Simulation summary

At the an optimally tuned hybrid (PBE-based) level, triclinic K₂GeSe₃ (P1̄) shows a tuned share of exact exchange at short range of 37.8 % and a spread of the Wannier function that it's tuned on of 2.28 Å².
At the an optimally tuned hybrid (PBE-based) level, tetragonal Al₂SbAs (I4̄2d) shows a tuned share of exact exchange at short range of 29.9 % and a spread of the Wannier function that it's tuned on of 3.81 Å².